Simulation summary

With Boltzmann equation in the hybrid HSE06, we obtain for MgO (magnesium oxide) (Fm-3m, cubic) a κ_C/(κ_P + κ_C) at room temperature (phonon BTE, HSE06) of 0.00 %, a lattice thermal conductivity anisotropy ratio κ_max/κ_min at room temperature (BTE, HSE06) of 1.00, a lowest directional lattice thermal conductivity at room temperature from the Boltzmann transport equation with HSE06 of 54.27 W m-1 K-1, a mean frequency-normalised phonon linewidth at room temperature from HSE06 Boltzmann transport of 0.80 % and a HSE06 lattice thermal conductivity κ_lat at room temperature, averaged over x, y and z of 54.3 W m-1 K-1. Experimentally, it has a thermal conductivity of 37 W/(m K) (ceramic, 300 K).

With Meep, on r2SCAN, we obtain for intermetallic LaNiAg (Cmcm, orthorhombic) a polarization extinction ratio (PER) of the wire grid at 248 nm of 21.0 dB and an optical transmission through the wire-grid polarizer (WGP) at 248 nm of 45 %.

Calculations on 4H-SiC (P63mc, hexagonal) with r2SCAN meta-GGA yield a lattice thermal conductivity κ_a at room temperature from r2SCAN BTE calculations of 429.34 W m-1 K-1, a lattice thermal conductivity along the b axis at room temperature (BTE, r2SCAN) of 429.34 W m-1 K-1, a lattice thermal conductivity along [001] at room temperature obtained by solving the BTE with r2SCAN force constants of 341.57 W m-1 K-1, a phonon mean free path at 50% cumulative lattice thermal conductivity at room temperature (BTE, r2SCAN) of 725.9 nm, an isotope-pure κ_ph at room temperature, averaged over directions (BTE, r2SCAN) of 451.31 W m-1 K-1 and a Γ_4ph/Γ_total of heat-carrying phonons at room temperature (r2SCAN, BTE) of 1.0 %. When it is measured, the thermal conductivity is 4.8 W/(cm K) (4H, single crystal, 5e+15 carriers per cm³, in the basal plane, 298 K, n-type, steady-state temperature difference) and the thermal conductivity is 345 W/(m K) (4H, single crystal, along c, 300 K, semi-insulating).

With r2SCAN+rVV10, we obtain for Gd3ScO6 (Cmc21) a calculated density of 7.31 g/cm3, an energy above the convex hull of competing phases of 56 meV per atom and a cohesive energy (E_coh) of 7.18 eV/atom.